First-principles data

LDA run on monoclinic (P21/c) ZrO2 with Ge on 6.25% of cation sites, the dopants filling adjacent cation planes in turn, normal to the polar phase's b axis, stress-free, Zr30Ge2O64 cell (remark: not checked against measurements) finished: mean optical permittivity = 5.24
r²SCAN run on tetragonal (P42/nmc) Hf0.5Zr0.5O2 with Er on 18.8% of the cation sites and compensating vacancies on 4.69% of the O sites, stress-free, one quasi-random Hf13Zr13Er6O61 cell (remark: not checked against measurements; the tetragonal cell is distorted, and is tetragonal only on average; nearer to cubic than to tetragonal) finished: mean optical permittivity = 4.72
r²SCAN run on tetragonal polymorph of HfO2 (P42/nmc) with tellurium replacing 12.5% of the host cations, stress-free, one quasi-random Hf28Te4O64 cell (remark: not checked against measurements; the tetragonal cell is distorted, and is tetragonal only on average) finished: mean optical permittivity = 4.81
r²SCAN run on monoclinic (P21/c) Hf0.5Zr0.5O2 with Gd on 6.25% of the cation sites, Sc on 6.25% of the cation sites and compensating vacancies on 3.12% of the O sites, stress-free, one quasi-random Hf14Zr14Gd2Sc2O62 cell (remark: not checked against measurements) finished: mean optical permittivity = 4.57
LDA run on tetragonal (P42/nmc) HfO2 with uncompensated vacancies on 3.12% of the O sites, stress-free, Hf32O62 cell (remark: not checked against measurements) finished: mean optical permittivity = 5.68
r²SCAN run on monoclinic (P21/c) Hf0.5Zr0.5O2 with Ga on 18.8% of the cation sites and compensating vacancies on 4.69% of the O sites, stress-free, one quasi-random Hf13Zr13Ga6O61 cell (remark: not checked against measurements; the cell is held, and may deform if free) finished: mean optical permittivity = 4.49
r²SCAN+rVV10 run on tetragonal (P42/nmc) ZrO2 with Gd on 6.25% of the cation sites and compensating vacancies on 1.56% of the O sites, clamped to the polar phase's (111) plane at 0% biaxial strain, in its own lowest orientation, one quasi-random Zr30Gd2O63 cell (remark: not checked against measurements) finished: mean optical permittivity = 5.04
LDA run on HfO2 (polar orthorhombic, No. 29) doped with La and Nb on 6.25% and 6.25% of the cation sites respectively, stress-free, one quasi-random Hf28La2Nb2O64 cell (remark: not checked against measurements) finished: mean optical permittivity = 5.29